Calculated properties

With r2SCAN meta-GGA, we obtain for Sn5Sb4Te3 (P3m1, no. 156) (wavelength: 633, thickness: 10) a mean absorption cross section per unit volume of a small sphere in water at wavelengths from 400 to 700 nm of 7.5 μm² per μm³, a mean absorption cross section per unit volume of a small sphere in water at wavelengths from 700 to 1350 nm of 1.8 μm² per μm³ and a mean imaginary relative permittivity ε″ due to interband transitions in the 800–2500 nm range of 64.9.

With r2SCAN meta-GGA, we obtain for Ca2As (I4/mmm, no. 139) a mean absorption cross section per unit volume of a small sphere in water at wavelengths from 400 to 700 nm of 5.7 μm² per μm³.

With DFT (PBEsol), we obtain for MgRh4Ir4 (I4/mmm, no. 139) (wavelength: 633, thickness: 10) a mean absorption cross section per unit volume of a small sphere in water at wavelengths from 400 to 700 nm of 8.5 μm² per μm³, a mean absorption cross section per unit volume of a small sphere in water at wavelengths from 700 to 1350 nm of 2.1 μm² per μm³ and a mean imaginary relative permittivity ε″ due to interband transitions in the 800–2500 nm range of 95.1.

Calculations on YPt2Al2 (I4/mmm, no. 139) (wavelength: 633, thickness: 10) with DFT (PBEsol) yield a mean absorption cross section per unit volume of a small sphere in water at wavelengths from 400 to 700 nm of 27.6 μm² per μm³, a mean absorption cross section per unit volume of a small sphere in water at wavelengths from 700 to 1350 nm of 4.0 μm² per μm³ and a mean imaginary relative permittivity ε″ due to interband transitions in the 800–2500 nm range of 36.1.